According to ωB97M-V//ωB97X-D3(BJ), the gas-phase dissociation ZrCl4(SMe2) → ZrCl4 + Me2S (remark: not checked against measurements) has a 0 K bond dissociation energy of 0.77 eV.
According to PBE0-D3(BJ)//ωB97X-D3(BJ), the gas-phase dissociation InHEt → InH + C2H5 (remark: not checked against measurements) has a 0 K bond dissociation energy of 0.92 eV.